tetragonal NbWC (space group P4/nmm) by SCAN => density of states within about 0.4 eV of the Fermi level 0.481 states/eV per atom
monoclinic Ti2GeO6 (space group C2) by rigid-ion Morse (force field) => transverse speed of sound in a polycrystal 2.663 km/s, elastic Debye temperature 337.1 K
trigonal GdLaO3 (space group P3m1), (11-20)-oriented surface, 3.8 Å film by DFT (PBEsol) => mean distance to the nearest neighbour 2.174 Å, distance between the film's outermost nuclei 2.300 Å, shortest distance between two atoms 2.135 Å
Ta3AlC2 MAX phase, Cd_Al, 25% Cd by DFT (PBE) => density of states within about 0.4 eV of the Fermi level 0.282 states/eV per atom
epsilon-gallium monotelluride, sheet, 2 layers by r2SCAN+D3(BJ) => electron affinity 3.81 eV
CuZn (space group R-3m), (10-10) surface, 6.0 Å film by rev-vdW-DF2 (remark: doubtful: it includes the strain energy of another functional's geometry) => surface energy 1.22 J/m2
orthorhombic ScCoSi (space group Pnma), (010)-oriented surface, 4.0 Å film by DFT (PBE) (remark: doubtful: it includes the strain energy of another functional's geometry) => surface energy 2.09 J/m2
monoclinic ordered GaP0.2As0.8 (space group Cm) by HSE06@PBE => calculated widest gap near the Fermi level 1.510 eV, calculated gap between filled and empty levels 1.510 eV [experimental value: GaP0.2As0.8 (alloy, F-43m): band gap = 1.65 eV (300 K, direct, electroreflectance)]
Fe2CoPd (space group P4/mmm), (110) surface, 5.8 Å film by DFT (PBE) => magnetic moment 2.00 μB/atom
orthorhombic GaB2As3 (space group Imm2), (100)-oriented surface, 5.4 Å film by PBE0@PBE => electron affinity 4.79 eV
tetragonal ordered Cs0.5Rb0.5Br (space group P4/mmm) by SevenNet-l3i5 (machine-learned potential) => shear modulus (Hill average) 5.90 GPa, Young's modulus (Hill average) 15.48 GPa, elastic constant C11 29.91 GPa, elastic constant C12 5.63 GPa, elastic constant C13 5.86 GPa, elastic constant C33 29.83 GPa
tetragonal LaB12Pb (space group P4/mmm), neutral V_B (site 1 of 3), 28-atom cell, from the pure elements by DFT (PBE) (remark: doubtful: it includes the strain energy of another functional's geometry) => formation energy 3.35 eV